DFT results

We ran PET-MAD-S 1.6 (machine-learned potential) on CaCo2O4 (Pmmn, #59) and found that its volume is 10.6 Å^3/atom. When rock-salt GeS (Fm-3m, #225) is calculated with DFT-r2SCAN, the bulk modulus B0 is 68 GPa. As measured, GeS (alpha-SnS type, Pnma) has a bulk modulus of 40.7 GPa.